Simulation summary

We ran HSE06 on PbCdSe2 [Pmc2_1] and found that its cell volume per atom is 33 Å3/atom.
We ran r²SCAN on LuAu4Sn [P6/mmm] and found that its cell volume per atom is 20 Å3/atom.
We ran r²SCAN on MgY2Co2 [Immm] (at p = 1.5 GPa) and found that its near-Fermi-level density of states (DOS, window half-width ≈ 0.2 eV) is 0.498 states/eV per atom.
We ran PBEsol on CdZnSi2As4 [I-4] and found that its E_f is -0.1 eV atom⁻¹.
When Sr3Sc4O9 [R3] is calculated with r²SCAN, the cell volume per atom is 14 Å3/atom.
We ran r²SCAN on Y2PdAg [P4/mmm] (+1% (110) biaxial strain) and found that its lattice strain perpendicular to the (110) planes is -0.985 %.
When Ni2AuAg [Fm-3m] is calculated with GAM, the E_f is 0.2 eV atom⁻¹.
When CaMg2NSb [P4/mmm] is calculated with PET-OMat-S+D3(BJ) (machine-learned potential), the cell volume per atom is 18 Å3/atom.
We ran mBEEF on NaSnSb [R3m] and found that its cell volume per atom is 32 Å3/atom.
We ran PBEsol on ScW2B6 [P6/mmm] and found that its cell volume per atom is 9 Å3/atom.
We ran RPA@r2SCAN on KClF2 [R-3m] and found that its E_f is -1.7 eV atom⁻¹.
When Nb4Ni4SiGe3 [I4mm] is calculated with MACE-MPA-0 (machine-learned potential), the polycrystalline transverse sound velocity is 3.034 km s⁻¹ and the elastic Debye temperature θD is 415.8 K.
We ran HSEsol on TlLiCu2Br4 [I222] and found that its cell volume per atom is 27 Å3/atom.
We ran HISS on cubic perovskite SrFeO3 [Pm-3m] (uniaxially strained by +4.5% along [001], zero transverse strain) and found that its lowest zone-centre optic mode frequency (negative when imaginary) is 137.6 cm-1.
We ran HSE06 on SrAg2Te2 [P-3m1] and found that its calculated lowest direct bandgap is 1.722 eV.
When NaLiAu2Pb2Te4 [P2] (uniaxial [100] strain of -3%) is calculated with HSE06, the a-axis lattice constant is 7.563 angstrom, the cell parameter along the b axis is 5.031 angstrom, the unit-cell edge length c is 8.268 angstrom, the crystallographic density Dx is 7.213 g/cm^3, the average distance from each atom to its closest neighbor is 2.782 angstrom and the shortest bond length from Te to its first coordination sphere is 2.584 angstrom.